DFT results

[SOGGA] Al4NP2Sb [P-4m2]: density of states within about 0.2 eV of the Fermi level = 0.045 states/eV per atom
[SCAN] ordered Ta0.125Nb0.875 [P4/mmm]: density of states within about 0.2 eV of the Fermi level = 1.490 states/eV per atom
[r2SCAN] Mg2Pd2Sn [Immm]: density of states within about 0.2 eV of the Fermi level = 0.374 states/eV per atom
[TPSS] LaTiSi3 [P6_3/mmc] (remark: doubtful): density of states within about 0.2 eV of the Fermi level = 0.274 states/eV per atom